a short-circuited W(110)/Hf₀.₅Zr₀.₅O₂(001)/W(110) capacitor with a polar Pca2_1 film (8 cation planes thick, ordered alloy, bcc W strained to fit the film, abrupt single-domain model, polarization counted from cubic fluorite, polarized from bottom to top, with one added H atom between cation planes 1 and 2 from the bottom, one per 79 Å², neutral cell) was studied in RPBE on r²SCAN+rVV10 geometries (remark: not checked against measurements), where its added-H formation energy with H₂ at 0 K as reference, no corrections equals 1.23 eV.